L12 TaRh<sub>3</sub> in Pm-3m, W<sub>Rh</sub> center, 1/24 substitution by DFT-PBEsol -> D(E) averaged from about 0.4 eV below to about 0.4 eV above E<sub>F</sub> 0.609 states/eV per atom
LaRhGe in C2/m, (001) surface, 10.4 Å film by DFT-PBEsol -> work function Φ 2.55 eV
Zn<sub>2</sub>Sn<sub>2</sub>PAs<sub>3</sub> in C2, Ge<sub>P</sub> center, 1/4 substitution by DFT-r2SCAN -> theoretical largest energy gap near the Fermi level 0.289 eV, theoretical HOMO-LUMO gap 0.000 eV
NbRuRhAl(1 1 0) in P4mm, thickness t = 6.3 Å by DFT-PBEsol -> γ<sub>surf</sub> 2.31 J m⁻²
MgCdZnSe3 in Imm2 by r2SCAN+D3(BJ) -> formation enthalpy -0.99 eV atom⁻¹
Ir2CoNi in I4/mmm, Zn substituting for Co, 11.1% Zn by DFT-r2SCAN -> D(E) averaged from about 0.4 eV below to about 0.4 eV above E<sub>F</sub> 1.024 states/eV per atom, spin polarization around the Fermi energy 9.42 %, maximum site-projected spin moment 2.050 Bohr magnetons
NbPdCu4 in F-43m, neutral Cu vacancy, 24-atom cell by DFT-HSE06 -> D(E) averaged from about 0.4 eV below to about 0.4 eV above E<sub>F</sub> 0.377 states/eV per atom
Fe<sub>6</sub>SiGe<sub>2</sub>(10-10) in P-62m, thickness t = 22.3 Å by BEEF-vdW -> D(E) averaged from about 0.2 eV below to about 0.2 eV above E<sub>F</sub> 0.666 states/eV per atom, spin polarization around the Fermi energy -56.23 %, maximum site-projected spin moment 2.515 Bohr magnetons
3R-AgInO<sub>2</sub>, Zr<sub>Ag</sub> center, 1/16 substitution by r2SCAN+D3(BJ) (remark: doubtful: it includes the strain energy of another functional's geometry) -> substitutional energy -1.57 eV
VCu<sub>2</sub>(10-10) in P6/mmm, thickness t = 10.7 Å by optB86b-vdW -> D(E) averaged from about 0.2 eV below to about 0.2 eV above E<sub>F</sub> 0.992 states/eV per atom
Zr<sub>4</sub>CuAs in P4/mcc, Au<sub>Cu</sub> center, 1/4 substitution by HISS -> D(E) averaged from about 0.4 eV below to about 0.4 eV above E<sub>F</sub> 0.638 states/eV per atom
TiNb4 in C2/m by DFT-PBEsol (remark: without LO-TO splitting) -> highest optical phonon frequency at Γ 191 cm-1
CuMnSeTe in Cm, Cu<sub>Mn</sub> (q = 0) center, 32-atom simulation cell, with respect to the elemental phases by DFT-HSE06 (remark: doubtful: it includes the strain energy of another functional's geometry) -> E<sub>f</sub> 1.49 eV
Sr<sub>2</sub>MgSO<sub>6</sub> in Fm-3m, Cu<sub>Mg</sub> center, 1/4 substitution by DFT-PBEsol (remark: doubtful: the moment doesn't fit the electron count, so bands are partly filled on this k-mesh) -> total spin magnetic moment of the cell 0.763 Bohr magnetons, maximum site-projected spin moment 0.439 Bohr magnetons
CrPd<sub>4</sub> in I4/m by DFT (LDA) (remark: not the ground state) -> net spin moment 0.50 μB/atom
Mo<sub>2</sub>VSe<sub>5</sub>Te in Cm, free-standing 2D crystal, 1L by HSE06+D3(BJ) (remark: doubtful) -> ionization energy 5.80 eV
Ti<sub>4</sub>TaV<sub>3</sub>N<sub>4</sub> in I4mm by PBEsol+DMFT -> highest long-lived on-site d-electron moment in the paramagnetic (PM) phase 0.228 Bohr magnetons, largest equal-time local magnetic moment of any d shell 1.882 Bohr magnetons, quasiparticle mass enhancement 1.251
CoAg<sub>3</sub>Cu<sub>2</sub> in C2/m by DFT-r2SCAN -> net spin moment 0.32 μB/atom
Sc<sub>4</sub>TiIn<sub>5</sub>(1 1 0) in P4/mmm, thickness t = 8.8 Å by DFT-r2SCAN (remark: doubtful) -> net spin moment 0.00 μB/atom
HfTi<sub>5</sub>AlC<sub>3</sub> in R3m, Zr<sub>Hf</sub> center, 1/4 substitution by PET-OMat-S (machine-learned potential) -> substitutional energy -0.01 eV
In<sub>3</sub>Al<sub>2</sub>PAs<sub>4</sub> in Imm2 by DFT-PBEsol -> V/N 25.4 Å³ per atom
GeC(11-20) in P-6m2, thickness t = 6.4 Å by DFT-PBEsol -> work function Φ 4.73 eV
K2TlPO4 in Imm2, (100) surface, 8.5 Å film by DFT-r2SCAN -> γ<sub>surf</sub> 0.51 J m⁻²
Zr<sub>7</sub>C<sub>2</sub>N<sub>5</sub> in P-1, N<sub>C</sub> (q = 0) center, 28-atom simulation cell, with respect to the elemental phases by PET-OMAD-S (machine-learned potential) -> E<sub>f</sub> -1.83 eV
pyrochlore La<sub>2</sub>Zr<sub>2</sub>O<sub>7</sub>, Ru<sub>Zr</sub> center, 1/8 substitution by DFT-PBEsol -> total spin magnetic moment of the cell 2 Bohr magnetons, maximum site-projected spin moment 1.274 Bohr magnetons
Ca<sub>4</sub>IrO<sub>6</sub> in R-3c, Nb<sub>Ir</sub> center, 1/4 substitution by B1WC -> theoretical HOMO-LUMO gap 0.000 eV, total spin magnetic moment of the cell 2 Bohr magnetons, maximum site-projected spin moment 0.662 Bohr magnetons
VNi<sub>2</sub>Zn in P4/mmm, Vac<sub>Ni</sub> (q = 0) center, 32-atom simulation cell, with respect to the elemental phases by DFT-r2SCAN -> E<sub>f</sub> 1.98 eV
HfCu<sub>2</sub>(11-20) in P6/mmm, thickness t = 6.3 Å by HSE03 (remark: doubtful: it includes the strain energy of another functional's geometry) -> γ<sub>surf</sub> 1.95 J m⁻²
Ni<sub>5</sub>Ga<sub>2</sub>Sb(1 0 0) in I4/mmm, thickness t = 9.3 Å by DFT (LDA) -> work function Φ 4.86 eV
PtCu<sub>2</sub>Ni<sub>4</sub> in P-1 by DFT-r2SCAN -> theoretical bandgap energy 0.00 eV
Lu<sub>5</sub>ScAl<sub>2</sub>N in I4mm by r2SCAN+SOC -> D(E) averaged from about 0.4 eV below to about 0.4 eV above E<sub>F</sub> 0.747 states/eV per atom, energy of mixing ΔE<sub>mix</sub> (reference states: Sc<sub>6</sub>Al<sub>2</sub>N and Lu<sub>6</sub>Al<sub>2</sub>N, both in space group Fm-3m) 3.603 meV per atom
YZr<sub>4</sub>N<sub>4</sub> in I4/m by DFT-HSE06 -> D(E) averaged from about 0.4 eV below to about 0.4 eV above E<sub>F</sub> 0.278 states/eV per atom